DFT results

antipolar Pbca-Hf0.5Zr0.5O2 with 12.5% of the host cations replaced by bismuth and 3.12% of the oxygen sites left vacant to compensate, stress-free, one quasi-random Hf14Zr14Bi4O62 cell | r²SCAN+rVV10 (remark: not checked against measurements) | relative energy with respect to the ferroelectric Pca2_1 phase -0.9 meV per formula unit
substitutional Cl on the O site in amorphous Ga-Zn-O (Ga:Zn = 1:1), at an O site originally bonded to Ga at 1.83 Å, Ga at 1.84 Å, Zn at 1.98 Å | HISS (remark: a learned potential made the glass; not checked against measurements; one site in one model; the ion has left its site, so it's more like an interstitial near a neutral vacancy) | (+/-) thermodynamic transition level below the conduction band edge 0.41 eV
reaction Ni(Me-amd)* → Ni* + Me-amd* on Si-terminated NiSi2(111), Me-amd: N,N'-dimethylacetamidinate | rev-vdW-DF2 (remark: this method missed its lab check; a much lower path may exist) | activation barrier relative to the adsorbed reactant 1.28 eV
gaseous ReO2F2, name: difluorodioxorhenium | ωB97X-D3(BJ) | rhenium–oxygen distance (centre to ligand) 1.677 angstrom | rhenium–fluorine distance (centre to ligand) 1.865 angstrom | angle F-Re-F 87 degrees | angle subtended at Re by F and O 113 degrees | angle O-Re-O 114 degrees
amorphous In-Ga-Zn oxide (In:Ga:Zn = 1:1:2), Zn atom (bonded to 4 O; 3.96 Å from the defect) at an O vacancy holding two H (charge +2; as one H on metal and a hydroxyl; the missing O was bonded to 3 In and 1 Zn; nearest metals Zn at 1.9 Å, In at 2.0 Å, In at 2.3 Å, In at 2.9 Å and Zn at 3.7 Å) | r²SCAN (remark: such values missed their lab check; a learned potential made the glass) | zinc-67 quadrupolar coupling C_Q 25.5 MHz | quadrupolar asymmetry 0.65
a-InGaZnO4 (cooling rate 270 K/ps), O atom (bonded to 4 Zn at 1.92 to 2.21 Å), defect-free, quenched sample 2 | r²SCAN with semicore states (remark: such values missed their lab check; a learned potential made the glass) | C_Q(¹⁷O) -2.79 MHz
bare W(110), reaction HfCp2Cl2 → HfC10H8Cl* + H* + H* + Cl* (in which further bonds part too; HfCp2Cl2 = dichlorobis(cyclopentadienyl)hafnium), 1.13 nm² cell | r²SCAN+rVV10 (remark: not checked against measurements; other bonds change too) | reaction energy from the separated reactants to the adsorbed products, with the surface annealed -6.07 eV
reaction Pt(MeCp)(CH3)3* → Pt(CH3)3* + (MeCp)* on Si-terminated PtSi(011) (axes b < a < c) | r²SCAN+rVV10//rev-vdW-DF2 (remark: the same calculation in rev-vdW-DF2 missed its lab check; further bonds break past the saddle) | activation barrier relative to the adsorbed reactant 0.76 eV | transition-state energy relative to the gas-phase reactant -0.49 eV
gaseous (cyclopentadienyl)tris(dimethylamido)zirconium (ZrCp(NMe2)3), C atom (bonded to H, 2 C and Zr; one of 5 alike), isolated molecule | PBEsol ΔSCF on r²SCAN+rVV10 geometries (remark: its lab check passed, but lacked some of these elements) | C 1s ionization potential (IP, relative to vacuum, aligned to one experimental line) 289.90 eV | C 1s XPS peak shift in binding energy, referenced to C with 4 bonded H neighbours in CH4 vapour -0.94 eV
Si dangling bond with three Si back-bonds near the SiO2/Si0.75Ge0.25(001) interface, the Si0.75Ge0.25 strained to Si, 0.8 Å into the Si0.75Ge0.25 from interface 2 | HSE06 (remark: one site in one model; one charge is only metastable; this method failed its lab check on Si and SiC) | +1/0 trap level above the Si0.75Ge0.25 valence band edge -0.31 eV | trap level (+1/0) below EC of Si0.75Ge0.25 1.22 eV | ε(+1/0) − E_VBM, a-SiO2 4.08 eV | E_CBM(a-SiO2) − ε(+1/0) 3.39 eV
cleavage of the B–N bond by aqueous F⁻ in the B(OH)2-NHSiH3 cluster model of SiBN, 3 further explicit waters, etchant at 1 mol/L, associative path | ωB97M-V/C-PCM//B3LYP-D4 (remark: this method missed its lab check) | Δ‡G at 25 °C (greatest increase from the reactants or any preceding local minimum) 75.4 kJ/mol | log10 of the Eyring rate constant per bond (s⁻¹) at 25 °C and 1 M etchant -0.4
inward diffusion of H at the Al/Ni-terminated NiAl(110) surface, 1.4 H atoms/nm², from its most stable site on the surface to that up to 2.15 Å deep, no tunneling | BEEF-vdW + harmonic transition-state theory on rescaled rev-vdW-DF2 geometries and vibrations (remark: not checked against measurements) | log10 of the rate coefficient in 1/s at 200 °C -0.7 | log10 of the rate coefficient in 1/s at 300 °C 1.7 | log10 of the rate coefficient in 1/s at 400 °C 3.4
hydroxylated (-111) surface of monoclinic ZrO2 with 4.5 bridging OH groups per nm², band of the symmetric Si-C stretch of CH3 bonded to Si (one mode per cell) at the reacting site after the step O-H* + SiMe3(NMe2) → O-SiMe3* + HNMe2, 1.3 nm² cell | rev-vdW-DF2 (remark: such values missed their lab check in r2SCAN+rVV10; the product may have lower forms) | harmonic frequency ω 601 cm⁻¹
aqueous cleavage of the Si-C bond of Si(OH)3-C≡CH (a cluster model of a low-k film, as made or after a plasma) by acid hydrolysis with H3O⁺, 3 further explicit waters, etchant at 1 mol/L, associative path | DLPNO-CCSD(T)/CBS//B3LYP-D4 plus ωB97M-V/SMD solvation (remark: this method missed its lab check; probably too high, as the hydronium must stay beside the bond) | Δ‡G at 25 °C (greatest increase from the reactants or any preceding local minimum) 161.9 kJ/mol | log10 of the Eyring rate constant per bond (s⁻¹) at 25 °C and 1 M etchant -15.6
N adlayer on the mixed Co/Si-terminated CoSi2(110) surface, 1.21 nm² cell | r²SCAN+rVV10//rev-vdW-DF2 (remark: not checked against measurements; the surface itself rearranges; at best metastable in rev-vdW-DF2; may be too high, as it was run without spin; may be far too high, as forms that rebuild the surface were set aside) | E_form per adsorbate (mean, 10.7 nm⁻², N2(g) reference) -0.68 eV
hydroxylated (0001) surface of α-quartz SiO2 with 9.7 geminal Si-OH groups per nm², etch step (*O)SiF3 + HCl(g) + H2O(g) → *OH + H2O(g) + SiClF3(g) (HCl breaking the last Si-O back bond, with H2O as the proton's relay; once the site has reacted with 1 HF), 1.44 nm² cell | rev-vdW-DF2//r²SCAN+rVV10 (remark: not checked against measurements; a proton is already shared or passed in the adsorbed state) | coadsorption energy E_coads of both reactant molecules (negative = bound) -0.97 eV
CH2C(CH2)CCH* → CH2C(CH)CCH* + H* step on ruthenium/silicon-terminated CsCl-type RuSi(110) | RPBE//rev-vdW-DF2 | activation barrier relative to the adsorbed reactant 0.72 eV
β-trisilicon tetranitride (P6_3/m, No. 176), platinum-on-silicon substitution (Pt_Si), charge -1, spin 1/2, about C1 symmetry, nucleus: Si with 4 N at 1.65 to 1.75 Å, 3.09 Å from the atom with the most spin | PBEsol on HSE06 geometries (remark: the isotropic part lacks core polarization) | isotropic hyperfine interaction with the ²⁹Si nucleus -5.54 MHz | ²⁹Si dipolar hyperfine coupling T (A∥ = a_iso + 2T) -0.69 MHz
F interstitial in amorphous In-Ga-Zn-O (In:Ga:Zn = 2:3:1), at a site where it rests at charge -1 as a fluoride ion, with F bonded to Zn at 2.10 Å, In at 2.18 Å, In at 2.55 Å, In at 2.63 Å, Fermi level at the conduction band minimum, against ½F2 | DD-PBE0 (remark: a learned potential made the glass; not checked against measurements; one site in one model) | E_form, charge state -1 -3.60 eV
an interstitial O2 molecule in amorphous In-Ga oxide (In:Ga = 1:1), at a site beside a void where it rests at charge 0 as a triplet O2 molecule, with O bonded to no metal, and O bonded to no metal, Fermi level at the conduction band minimum, against O2 gas | HSE06 (remark: a learned potential made the glass; not checked against measurements, and a related check on crystals missed; without dispersion; one site in one model) | E_form, charge state 0 0.76 eV | E_form, charge state -1 0.48 eV
hydroxyl-covered monoclinic HfO2(-111) with OH densities of 2.3 nm⁻² (terminal) and 2.3 nm⁻² (bridging), surface Hf atom (bonded to 6 O and H; 1.6 Å below the adsorbate-free surface's top heavy atom) beside the adsorbed product of the step O-Hf(NEtMe)3* → O-HfH(NEtMe)2* + MeN=CHMe (earlier: Hf(NEtMe)4 binds at O-H and loses NEtMe as HNEtMe), coverage 0.76 per nm² | PBEsol ΔSCF on r²SCAN+rVV10 geometries (remark: its lab check passed, but had no case like this; its calibration, in a metal, may not carry over; the product may have lower forms; less sure for a transition metal in a compound) | Hf 4f7/2 core-level binding energy (CLBE, from the surface's pre-adsorption vacuum level, aligned to one measured peak) 20.92 eV
Sn_ad on free-standing ML 2H-WS2 | HSE06 (remark: such values missed their lab check) | (2+/+) thermodynamic transition level above the valence band edge -0.15 eV | (2+/+) thermodynamic transition level below the conduction band edge 2.51 eV | vacuum-referenced (+2/+1) charge transition level -6.26 eV | (+/0) thermodynamic transition level above the valence band edge 1.10 eV | (+/0) thermodynamic transition level below the conduction band edge 1.26 eV | vacuum-referenced (+1/0) charge transition level -5.01 eV
the gas-phase dissociation TaF5(NMe3) → TaF5 + NMe3 | B2GP-PLYP-D3(BJ)//ωB97X-D3(BJ) (remark: not checked against measurements) | bond dissociation energy (BDE) at 0 K 1.55 eV
tetragonal RhSn4 (I4_1/acd, No. 142), r2SCAN structure | HSE06 + Boltzmann transport with a constant mean free path (remark: the same calculation in r2SCAN missed its lab check) | apparent carrier concentration from the magnitude of the mean Hall coefficient at 295 K 9.15 ×10²² cm⁻³ | μH(295 K) per nm of mean free path 0.300 cm²/(V s)